DFT results

Within r²SCAN+rVV10, the reaction WCl5 → WCl5* (in which the surface's Si-N bond parts) on a-Si3N4 with an areal density of 4.3 per nm² for NH2 and 4.3 per nm² for NH (simulation cell cross-section 1.16 nm²) (remark: its edge-sharing tetrahedra may be unusually reactive; one patch of a glass that a learned potential made; the slab has a lower form) is found to have a length of the Cl-Si bond created by the reaction, measured in the product of 2.17 angstrom.
Within RPA+rSE@PBEsol//r²SCAN+rVV10, AlCl3 adsorbate on a bare m-ZrO2(-111) slab (0.75 intact molecules per nm²) (remark: not checked against measurements; counts from the monomer, though the vapour can be largely dimers; at best metastable, as a reacted form is lower in r2SCAN+rVV10) is found to have an adsorption energy (negative if bound) of -3.39 eV.
Within ωB97M-V/C-PCM//B3LYP-D4, the aqueous cleavage of the Ge-O bond of GeH2(SiH3)-OH (a cluster model of SiGe) by HF (3 further explicit waters, etchant at 1 mol/L, associative path) (remark: this method missed its lab check; no saddle was found, so a constrained structure stands in for it) is found to have a Gibbs free energy of TS2 (Ge–O bond cleavage) relative to the separated reactants at 25 °C of 16.2 kJ/mol.
Ru(tmm)(CO)2 adsorbed on Ru/Si-terminated CsCl-type RuSi(110) (tmm: trimethylenemethane) was studied in rev-vdW-DF2 (remark: this method missed its lab check), where its reaction energy to form it from solid ruthenium and gaseous CH4, H2O and H2 equals 6.42 eV.
an antipolar o-HfO2 (100) film (Pbca, freestanding, 8 cation layers thick) (bare slab, Miller indices for a 10.0 × 5.2 × 5.0 Å cell) was studied in r²SCAN+rVV10 (remark: not checked against measurements; the k-mesh can miss a band edge), where its χ (bulk CBM, two-surface average) equals 3.05 eV.
Within r²SCAN+rVV10, polar orthorhombic (Pca21) ZrO2 with Mg on 3.12% of the cation sites and compensating vacancies on 1.56% of the O sites ((111) film at -1% biaxial strain, one quasi-random Zr31MgO63 cell, lowest unconstrained path found for polarization reversal in 32 formula units) is found to have a cell volume per cation at the saddle point of 33.66 Å3 and a calculated E_gap (at the transition state) of 4.30 eV.
Within r²SCAN-D4//ωB97X-D3(BJ), gaseous ZnMeBr (name: bromo(methyl)zinc) (remark: this method's mean absolute error is over its lab check's limit) is found to have an ionization energy without geometry relaxation of 10.18 eV.
Within scalar-relativistic r²SCAN, the oxygen–nickel neutral-atom pair in isolation (lowest-lying state found, measured from the free-atom dissociation limit) (remark: not checked against measurements) is found to have an interaction energy at a separation of 0.4 Å of 882.1 eV, an interaction energy at a separation of 0.45 Å of 609.7 eV, an interaction energy at a separation of 0.5 Å of 427.1 eV, an interaction energy at a separation of 0.6 Å of 220.6 eV, an interaction energy at a separation of 0.7 Å of 121.5 eV and an interaction energy at a separation of 0.8 Å of 69.51 eV.
SiClI2 adspecies on the Si termination of NiSi2(111) was studied in r²SCAN+rVV10//rev-vdW-DF2 (remark: the same calculation in rev-vdW-DF2 missed its lab check), where its formation energy with HCl(g), SiH4(g), HI(g) and H2(g) as reference species equals -3.47 eV.
MoCl5* → MoCl4* + Cl* on Mo(110) with 8.0 × 10¹⁴ Cl atoms/cm² present beforehand (cell cross-section 1.12 nm^2) was studied in r²SCAN+rVV10//rev-vdW-DF2 (remark: the same calculation in rev-vdW-DF2 missed its lab check on clean surfaces' barriers; the barrier may be too high, as the path starts above the reactants' lowest state; the layer rearranges into a higher form than its reference, and a lower one may exist; the barrier may be too low, as DFT didn't follow the whole path; any barrier to entering the layer is left out), where its transition-state energy referenced to the vapor-phase reactant equals -1.09 eV.
the gas-phase ion-pair formation e⁻ + SiCpH3 → SiH3⁺ + Cp⁻ + e⁻ was studied in B2GP-PLYP-D3(BJ)//ωB97X-D3(BJ) (remark: not checked against measurements), where its thermochemical threshold Eth(0 K) equals 9.18 eV.
Within LDA, Hf0.5Zr0.5O2 (polar orthorhombic Pca2₁) doped with Mg on 3.12% of the cation sublattice and charge-balanced by vacancies on 1.56% of O sites (Zr16Hf15MgO63 SQS (one configuration), (001) film, in-plane strain +3% biaxial, single domain, long axis labelled 1, polarization axis labelled 3 with its sense taken from the fluorite parent) (remark: not checked against measurements) is found to have an effective thin-film piezoelectric coefficient d33,f (substrate-clamped, along the surface normal) of -6.94 pm/V.
Interstitial Li in zinc-blende InAs (F-43m) (charge +1, no free-carrier scattering) was studied in r²SCAN + T-matrix and Boltzmann transport (remark: this method missed its lab check on dopants that give free carriers; the defect's scattering is probably a little low; the host's gap nearly or wholly closes in this functional), where its lattice thermal conductivity at 300 K for a defect concentration of 1 × 10¹⁷ cm⁻³ equals 24.2 W/m-K, its kL (300 K, defect conc. 1e18 cm⁻³) equals 24.1 W/m-K, its 300 K lattice thermal conductivity at a defect density of 1E19 cm-3 equals 23.5 W/m-K, its phonon thermal conductivity at 300 K and a defect density of 1 × 10²⁰ cm⁻³ equals 19.8 W/m-K and its lattice part of the thermal conductivity at 300 K with 1 × 10²¹ defects per cm³ equals 12.0 W/m-K.
a germanium dangling bond with three germanium neighbors after fluorine addition, close to the interface of Al2O3 with Ge(001) (distance from interface 2 0.5 Å, within Ge, underside (001) face adjoining Al2O3) was studied in r²SCAN (remark: one site in one model; the site was built around H, so may be tight; a lower structure may be missing; the defect moves or rebonds away from this site; not checked against measurements), where its binding energy with respect to atomic F (positive = exothermic binding), q = 0 → 0 equals 4.61 eV, its energy gained on binding a free fluorine atom when the Fermi level lies at the valence band maximum of germanium equals 4.49 eV, its F binding energy with respect to the isolated atom, Fermi energy at the centre of the Ge band gap (positive if binding is favourable) equals 4.35 eV and its binding energy relative to an isolated F atom with the Fermi level at the Ge conduction band minimum (positive = bound) equals 4.22 eV.
Within LAK on r²SCAN geometries, an O atom (bonded to 1 In and 3 Ga; 3.57 Å from the defect) at interstitial H (charge -1; as H on metal; nearest metals In at 1.7 Å, Zn at 3.0 Å, Ga at 3.2 Å, Zn at 3.4 Å and Zn at 3.5 Å) in InGaZnO4 (amorphous, quench rate = 270 K/ps) (remark: such values missed their lab check; a learned potential made the glass; usually not the lowest form at this charge) is found to have a ¹⁷O quadrupole coupling constant (C_Q) of 2.31 MHz.
Titanium–silicon divacancy in TiSi2 (Cmcm) was studied in RPBE + transition-state theory with r²SCAN vibrations (remark: the same calculation in r2SCAN missed its lab check on diffusion in compounds; a lower path may exist), where its log10 of the defect diffusion coefficient along the c axis in cm²/s at 300 °C equals -18.8.